Compound	Case	Theory	Remark	¹⁷O quadrupole coupling C_Q (eQV_zz/h) [MHz]	EFG asymmetry parameter η
amorphous-phase InGaZnO4	O atom (bonded to 1 In and 2 Ga; 3.42 Å from the defect) at an O vacancy (charge +2; the missing O was bonded to 1 In, 2 Ga and 1 Zn; nearest metals Ga at 2.2 Å, Ga at 2.2 Å, In at 2.3 Å, Zn at 2.7 Å and In at 3.3 Å)	r2SCAN meta-GGA	such values missed their lab check; a learned potential made the glass	6.14	0.55